r²SCAN+rVV10 run on C13H12Cl2O5 (space group #4) finished: me* (DOS) = 4.2 mₑ, Nc at 300 K = 2.1e+20 cm^-3, energy of the next conduction band above the lowest one = 0.26 eV, effective mass of holes = 18 mₑ, effective hole mass for density of states calculations = 11 mₑ, valence band effective density of states Nv at 300 K = 9.7e+20 cm^-3
r²SCAN+rVV10 run on AgTcH2F8 (space group #2) finished: me* (DOS) = 16 mₑ, Nc at 300 K = 1.6e+21 cm^-3, energy distance to the next-lowest conduction band with the same spin orientation = 3.50 eV, energy distance to the bottom of the conduction band of opposite spin = 0.86 eV, effective mass of holes = 4.2 mₑ, effective hole mass for density of states calculations = 3.6 mₑ
r2SCAN run on Rb2NaDyF6 (space group #225) finished: me* (DOS) = 0.51 mₑ, Nc at 300 K = 9.1e+18 cm^-3, energy of the next conduction band above the lowest one = 1.76 eV, effective mass of holes = 6.5 mₑ, effective hole mass for density of states calculations = 21 mₑ, valence band effective density of states Nv at 300 K = 2.4e+21 cm^-3
r2SCAN run on Bi2O2(SO4) (space group C2/c) finished: me* (DOS) = 0.64 mₑ, Nc at 300 K = 1.3e+19 cm^-3, energy of the next conduction band above the lowest one = 0.75 eV, effective mass of holes = 1.8 mₑ, effective hole mass for density of states calculations = 3.0 mₑ, valence band effective density of states Nv at 300 K = 1.3e+20 cm^-3
r²SCAN+rVV10 run on C13H15O4P (space group P21) finished: me* (DOS) = 4.5 mₑ, Nc at 300 K = 2.4e+20 cm^-3, energy of the next conduction band above the lowest one = 0.12 eV, effective mass of holes = 12 mₑ, effective hole mass for density of states calculations = 8.2 mₑ, valence band effective density of states Nv at 300 K = 5.9e+20 cm^-3
r²SCAN+rVV10 run on CuSeO4·5H2O (space group #2) finished: me* (DOS) = 13 mₑ, Nc at 300 K = 1.2e+21 cm^-3, energy distance to the next-lowest conduction band with the same spin orientation = 0.00 eV, energy distance to the bottom of the conduction band of opposite spin = 1.74 eV, effective hole mass for density of states calculations = 15 mₑ, valence band effective density of states Nv at 300 K = 1.4e+21 cm^-3
r²SCAN+U run on Cs2KV3F12 (space group #2) finished: me* (DOS) = 19 mₑ, Nc at 300 K = 2.1e+21 cm^-3, energy distance to the next-lowest conduction band with the same spin orientation = 0.00 eV, energy distance to the bottom of the conduction band of opposite spin = 1.24 eV, effective hole mass for density of states calculations = 17 mₑ, valence band effective density of states Nv at 300 K = 1.8e+21 cm^-3
r2SCAN run on CsKTcO4 (space group #11) finished: me* (DOS) = 3.6 mₑ, Nc at 300 K = 1.7e+20 cm^-3, energy distance to the next-lowest conduction band with the same spin orientation = 0.08 eV, energy distance to the bottom of the conduction band of opposite spin = 0.41 eV, effective mass of holes = 19 mₑ, effective hole mass for density of states calculations = 9.6 mₑ
r²SCAN+rVV10 run on Cs3In2Br9 (space group P63/mmc) finished: me* (DOS) = 0.77 mₑ, Nc at 300 K = 1.7e+19 cm^-3, energy of the next conduction band above the lowest one = 0.00 eV, effective mass of holes = 2.8 mₑ, effective hole mass for density of states calculations = 3.3 mₑ, valence band effective density of states Nv at 300 K = 1.5e+20 cm^-3
r²SCAN+rVV10 run on Rb2HfSeS2 (space group Cmcm) finished: me* (DOS) = 1.4 mₑ, Nc at 300 K = 4e+19 cm^-3, energy of the next conduction band above the lowest one = 1.00 eV, effective mass of holes = 0.93 mₑ, effective hole mass for density of states calculations = 1.5 mₑ, valence band effective density of states Nv at 300 K = 4.7e+19 cm^-3
r2SCAN run on KRuO3 (space group #148) finished: me* (DOS) = 30 mₑ, Nc at 300 K = 4e+21 cm^-3, energy distance to the next-lowest conduction band with the same spin orientation = 0.29 eV, effective mass of holes = 1.6 mₑ, effective hole mass for density of states calculations = 6.1 mₑ, valence band effective density of states Nv at 300 K = 3.8e+20 cm^-3
r²SCAN+rVV10 run on C16H28CoN2O8 (space group #2) finished: me* (DOS) = 18 mₑ, Nc at 300 K = 1.8e+21 cm^-3, energy distance to the next-lowest conduction band with the same spin orientation = 0.88 eV, energy distance to the bottom of the conduction band of opposite spin = 2.49 eV, effective mass of holes = 19 mₑ, effective hole mass for density of states calculations = 7.0 mₑ
r2SCAN run on Na5Nb2F13 (space group #12) finished: me* (DOS) = 20 mₑ, Nc at 300 K = 2.3e+21 cm^-3, energy distance to the next-lowest conduction band with the same spin orientation = 0.00 eV, effective hole mass for density of states calculations = 27 mₑ, valence band effective density of states Nv at 300 K = 3.5e+21 cm^-3, ΔE to next VB (same spin) = 0.00 eV
r2SCAN run on Li3VO4·6H2O (space group #146) finished: me* (DOS) = 18 mₑ, Nc at 300 K = 1.9e+21 cm^-3, energy of the next conduction band above the lowest one = 0.00 eV, effective mass of holes = 29 mₑ, effective hole mass for density of states calculations = 32 mₑ, valence band effective density of states Nv at 300 K = 4.4e+21 cm^-3
r2SCAN run on Sr6PbO8 (space group Fm-3m) finished: me* (DOS) = 0.42 mₑ, Nc at 300 K = 6.8e+18 cm^-3, energy of the next conduction band above the lowest one = 2.51 eV, effective mass of holes = 5.5 mₑ, effective hole mass for density of states calculations = 10 mₑ, valence band effective density of states Nv at 300 K = 8.3e+20 cm^-3
r²SCAN+rVV10 run on Cs2Pa2S5 (space group #64) finished: me* (DOS) = 8.4 mₑ, Nc at 300 K = 6.1e+20 cm^-3, energy distance to the next-lowest conduction band with the same spin orientation = 0.00 eV, energy distance to the bottom of the conduction band of opposite spin = 0.01 eV, effective mass of holes = 4.6 mₑ, effective hole mass for density of states calculations = 2.8 mₑ
r²SCAN+rVV10 run on CH5BN2S (space group #62) finished: me* (DOS) = 0.80 mₑ, Nc at 300 K = 1.8e+19 cm^-3, energy of the next conduction band above the lowest one = 0.40 eV, effective mass of holes = 3.3 mₑ, effective hole mass for density of states calculations = 5.2 mₑ, valence band effective density of states Nv at 300 K = 3e+20 cm^-3
r²SCAN+rVV10 run on C2H7O2N3 (space group P-1) finished: me* (DOS) = 3.9 mₑ, Nc at 300 K = 2e+20 cm^-3, energy of the next conduction band above the lowest one = 0.24 eV, effective mass of holes = 4.3 mₑ, effective hole mass for density of states calculations = 6.1 mₑ, valence band effective density of states Nv at 300 K = 3.8e+20 cm^-3
r²SCAN+U run on MnAl2O4 (space group Imma) finished: me* (DOS) = 0.37 mₑ, Nc at 300 K = 5.7e+18 cm^-3, energy distance to the next-lowest conduction band with the same spin orientation = 1.64 eV, effective mass of holes = 2.4 mₑ, effective hole mass for density of states calculations = 4.8 mₑ, valence band effective density of states Nv at 300 K = 2.6e+20 cm^-3
r2SCAN run on CaNb10O18 (space group #7) finished: me* (DOS) = 1.2 mₑ, Nc at 300 K = 3.2e+19 cm^-3, energy of the next conduction band above the lowest one = 0.38 eV, effective mass of holes = 2.5 mₑ, effective hole mass for density of states calculations = 2.3 mₑ, valence band effective density of states Nv at 300 K = 8.9e+19 cm^-3
r²SCAN+rVV10 run on CdZnSe2 (space group #62) finished: me* (DOS) = 0.11 mₑ, Nc at 300 K = 9.5e+17 cm^-3, energy of the next conduction band above the lowest one = 0.74 eV, effective mass of holes = 0.67 mₑ, effective hole mass for density of states calculations = 1.3 mₑ, valence band effective density of states Nv at 300 K = 3.8e+19 cm^-3
r2SCAN run on Sr2MnCrN4 (space group #59) finished: me* (DOS) = 2.4 mₑ, Nc at 300 K = 9.3e+19 cm^-3, energy distance to the next-lowest conduction band with the same spin orientation = 0.18 eV, effective mass of holes = 1.7 mₑ, effective hole mass for density of states calculations = 2.9 mₑ, valence band effective density of states Nv at 300 K = 1.3e+20 cm^-3
r2SCAN run on Na4Be(NH2)6 (space group #43) finished: me* (DOS) = 0.49 mₑ, Nc at 300 K = 8.5e+18 cm^-3, energy of the next conduction band above the lowest one = 1.15 eV, effective mass of holes = 8.0 mₑ, effective hole mass for density of states calculations = 9.5 mₑ, valence band effective density of states Nv at 300 K = 7.4e+20 cm^-3
r²SCAN+rVV10 run on NaPu2Br6 (space group R3) finished: me* (DOS) = 7.2 mₑ, Nc at 300 K = 4.9e+20 cm^-3, energy distance to the next-lowest conduction band with the same spin orientation = 0.16 eV, energy distance to the bottom of the conduction band of opposite spin = 1.77 eV, effective hole mass for density of states calculations = 11 mₑ, valence band effective density of states Nv at 300 K = 8.8e+20 cm^-3